At the optB86b-vdW level, PdTa₂ (P4/nmm) (at 2 GPa) shows a cell volume per atom of 16.7 Å³ per atom.
According to r²SCAN, AlGa₂N₄Sc (Pmm2) (ε = +3% along [100], all other strain components zero) has an E_strained − E_unstrained of 10.45 meV atom⁻¹ and a stress along the uniaxial loading direction (positive for tension) of 9.417 GPa.